First-principles data

Task: estimate the r²SCAN result for NiNbTaP (space group P2_1/m).
Answer: ⟨q_Bader⟩(Ta) 1.17 e, ⟨q_Bader⟩(Nb) 1.12 e, ⟨q_Bader⟩(Ni) -0.93 e and ⟨q_Bader⟩(P) -1.36 e

Task: estimate the r2SCAN+U result for calcite-type CrBO3.
Answer: valence-band hole effective mass within the ab plane 3.5 m0 and c-axis hole effective mass 1.5 m0

Task: estimate the r²SCAN result for CdCuPdLu (space group F-43m).
Answer: ⟨q_Bader⟩(Lu) 1.65 e, ⟨q_Bader⟩(Pd) -1.07 e, ⟨q_Bader⟩(Cu) -0.54 e and ⟨q_Bader⟩(Cd) -0.03 e

Task: estimate the r2SCAN+rVV10 result for Ga5As3Te3 (space group Pmm2).
Answer: stiffness matrix element C44 41.6 GPa, stiffness matrix element C55 43.7 GPa and stiffness matrix element C66 18.9 GPa

Task: estimate the r²SCAN result for Ni12Co3V (space group P4/mmm).
Answer: nearest-neighbour bond length d(Co–Ni) 2.46 Å, Ni–Ni nearest-neighbor distance 2.47 Å and nearest-neighbour bond length d(V–Ni) 2.47 Å

Task: estimate the r2SCAN+rVV10 result for SnIn4S7 (space group Pc).
Answer: computed bandgap energy 2.07 eV

Task: estimate the r2SCAN+U result for CaFe2P4O14 (space group P-1).
Answer: B/G ratio 1.67, compressional wave velocity 6.57 km/s, transverse sound velocity 3.79 km/s, vm 4.21 km/s, Debye temperature TD 547 K and theoretical minimum κL 1.5 W m⁻¹ K⁻¹

Q: What does r²SCAN give for CaIr2 (space group P63/mmc)?
A: The Fermi-level density of states g(EF) in the presence of SOC is 0.78 per eV per atom and the atomisation energy per atom including spin-orbit effects is 5.50 eV per atom.

Task: estimate the r²SCAN result for ScAsS (space group P4/nmm).
Answer: interband contribution to ε2 at 3 eV 9.8 and interband contribution to ε2 at 5 eV 9.6

Q: What does r2SCAN+rVV10 give for Bi2PdBa (space group Cmmm)?
A: The σ_abs/V for a small spherical nanoparticle in water at λ = 400–700 nm is 20 μm²/μm³ and the σ_abs/V for a small spherical nanoparticle in water at λ = 700–1350 nm is 6.1 μm²/μm³.

Q: What does r²SCAN give for YCr5Fe7 (space group Imm2)?
A: The average volume per atom is 13.8 Å^3/atom.

Task: estimate the r²SCAN result for Mo3W2V2 (space group C2/m).
Answer: Fermi-level density of states g(EF) in the presence of SOC 0.49 per eV per atom

Task: estimate the r2SCAN+rVV10 result for Bi3Sn4In4 (space group P-1).
Answer: plasma frequency ωp 7.22 eV, vF,rms 10.8 ×10⁵ m/s, product of resistivity and mean free path 10.8 ×10⁻¹⁶ Ω m², ωp,min 7.02 eV, max. plasma freq. 7.50 eV and resistivity scaling figure of merit ρλ for the best axis 9.82 ×10⁻¹⁶ Ω m²

Task: estimate the r²SCAN result for Ti4Sc3 (space group P6_3/m).
Answer: shear modulus 36.0 GPa, E-modulus 93.0 GPa, negative ratio of transverse to axial strain 0.29, density 3.82 g cm⁻³, bulk modulus B 74.9 GPa and universal anisotropy 0.10

Q: What does r2SCAN+U give for MoV2F8 (space group C2/m)?
A: The Vzz at the V nucleus is 1.58 ×10²¹ V/m², the η of the EFG at V is 0.10, the V quadrupolar coupling constant CQ (absolute value) is 1.99 MHz, the max. NQR freq. (V) is 0.426 MHz, the Vzz at the Mo nucleus is 3.60 ×10²¹ V/m² and the η of the EFG at Mo is 0.35.

Q: What does r2SCAN+rVV10 give for KNb2Cl11 (space group P-1)?
A: The hole DOS mass mdh is 4.2 m0, the hole effective density of states (Nv) at 300 K is 2.2e+20 per cm³ and the ΔE(VB1–VB2) is 0.03 eV.

Q: What does r2SCAN+rVV10 give for MgSrK2Sb2 (space group Pmc2_1)?
A: The occupation n_3p per K atom is 6.0, the normalized first moment of the occupied K 3p projected density of states about the VBM is -14.90 eV, the occupation n_5s per Sb atom is 1.8, the normalized first moment of the occupied Sb 5s projected density of states about the VBM is -8.21 eV, the occupation n_5p per Sb atom is 4.9 and the normalized first moment of the occupied Sb 5p projected density of states about the VBM is -1.27 eV.

Task: estimate the r2SCAN+U result for NpCoCa2O6 (space group P2_1/c).
Answer: occupation n_2p per O atom 4.9 and normalized first moment of the occupied O 2p projected density of states about the VBM -2.62 eV

Q: What does r2SCAN+U give for GaAlVF6 (space group P312)?
A: The Curie–Weiss θ is -1.4 K.

Task: estimate the r²SCAN result for NiCo6Fe2Y3 (space group R-3m).
Answer: logarithmic volume derivative of the magnetic moment 0.83 and bulk modulus B 121 GPa

Task: estimate the r²SCAN result for Al3Zn4AuLa2 (space group P-4m2).
Answer: lanthanum 5d density of states at the Fermi energy per eV per lanthanum atom 0.77, lanthanum 4f density of states at the Fermi energy per eV per lanthanum atom 0.073, gold 5d density of states at the Fermi energy per eV per gold atom 0.087, zinc 3d density of states at the Fermi energy per eV per zinc atom 0.011 and aluminum 3p density of states at the Fermi energy per eV per aluminum atom 0.34

Q: What does r²SCAN give for HfTi2Al (space group P4/mmm)?
A: The logarithmic volume derivative of the magnetic moment is 4.43 and the bulk modulus B is 104 GPa.

Q: What does r²SCAN give for Mg5Pt4Cu (space group P4/mmm)?
A: The Vzz at the Cu nucleus is 1.54 ×10²¹ V/m², the η of the EFG at Cu is 0.00, the Cu quadrupolar coupling constant CQ (absolute value) is 8.17 MHz and the max. NQR freq. (Cu) is 4.09 MHz.

Task: estimate the r²SCAN result for Y3Ge3Si2 (space group P-62m).
Answer: stiffness matrix element C11 131 GPa, stiffness matrix element C12 48.2 GPa, stiffness matrix element C13 52.8 GPa, stiffness matrix element C33 155 GPa and stiffness matrix element C44 63.3 GPa

Task: estimate the HSE06 result for PtRh4Fe (space group P4/mmm).
Answer: computed bandgap energy 0.00 eV

Task: estimate the r2SCAN shifted to the HSE06 gap result for Nd5O10Te2Cl3 (space group C2/m).
Answer: static index of refraction (electronic only) 1.93, optical dielectric constant 3.74, refractive index at 589 nm 1.97, birefringence Δn at long wavelengths 0.091, birefringence at a wavelength of 589 nm 0.099 and Vd 35

Task: estimate the r²SCAN result for Sn3Pt3CeLa2 (space group Amm2).
Answer: magnetic moment 0.12 μB per atom

Q: What does r²SCAN give for MnMoTi2 (space group P4/mmm)?
A: The magnetic moment is 0.00 μB per atom.

Q: What does r²SCAN give for KYbC2O6 (space group C2/c)?
A: The occupation n_2p per C atom is 1.4, the normalized first moment of the occupied C 2p projected density of states about the VBM is -6.15 eV, the occupation n_2p per O atom is 4.8 and the normalized first moment of the occupied O 2p projected density of states about the VBM is -3.32 eV.

Task: estimate the r²SCAN result for Mo4WNb5 (space group P4/mmm).
Answer: CIE L* 79, CIELAB red-green coordinate a* 3, CIELAB b* (+ yellow, − blue) -2 and chroma in the CIE L*a*b* colour space 3

Task: estimate the r²SCAN result for Au2La4N (space group I4/mmm).
Answer: occupation n_2p per N atom 3.9 and barycentre of the filled part of the N 2p band referenced to the Fermi energy -2.93 eV

Task: estimate the r²SCAN result for EuScO3 (space group Pnma).
Answer: saturation magnetic polarisation Js 1.11 T